Computed values

compound, system, functional, remark, result
amorphous AlN, "As on Al's site, mean over sites", HSE, this method missed its lab check in oxides; a learned potential made the glass; often inside a band, vertical level above valence band (charge +1 to +2) -0.09 eV; vertical level below conduction band (charge +1 to +2) 3.60 eV
melt-quenched amorphous hafnium yttrium zirconium oxide (Hf0.78Y0.15Zr0.07O1.925), -, r2SCAN+rVV10, a learned potential made the glass; this method failed its lab check; its conductivities tend to be low, Allen-Feldman thermal conductivity (100 K) 0.410 W/(m K); Allen-Feldman thermal conductivity (150 K) 0.565 W/(m K); Allen-Feldman thermal conductivity (200 K) 0.681 W/(m K); Allen-Feldman thermal conductivity (250 K) 0.765 W/(m K); Allen-Feldman thermal conductivity (400 K) 0.899 W/(m K); Allen-Feldman thermal conductivity (500 K) 0.940 W/(m K)